Computed values

compound; system; functional; remark; mean effective coordination number of Sn; mean bond length of Sn [Å]; mean Bader charge of Sn [e]; mean change in the bond vectors far from the dopants [Å]
vacuum-separated ZrO2 (001) slab containing 6 cation planes and constructed from the non-centrosymmetric orthorhombic structure (space group Pca2_1); 1×2 slab, polar direction c, coverage of 2 OH⁻ (positive face) and 2 H⁺ (negative face) per 53 Å² cell, 1 substitutional Sn per cell on the Zr sublattice in the negative face's first cation plane; r2SCAN+rVV10; not checked against measurements; 5.9; 2.079; 2.52; 0.00